AgZn2(10-10) in P63/mmc (13.1 Å thin film) was studied in GGA-PBEsol, where its surface energy γ equals 1.1 J/m2.
A sheet of 2H-tungsten ditelluride (thickness of 2 layers) was studied in rev-vdW-DF2, where its effective mass of electrons equals 0.46 m0.
Ta3NbTi2C6 in Pm was studied in vdW-DF-cx, where its density of states N(E) averaged over approximately EF ± 0.4 eV equals 0.318 states/eV per atom.
Within GGA-PBE, Cd substituting for In in Ni3InBi in P-6m2 (1 in 6) is found to have a lattice parameter a of 4.324 Å, a cell parameter along the c axis of 5.202 Å, an average nearest-neighbor distance at the 8-coordinate dopant site of 2.796 Å and a change in cell volume per atom of -0.006 %.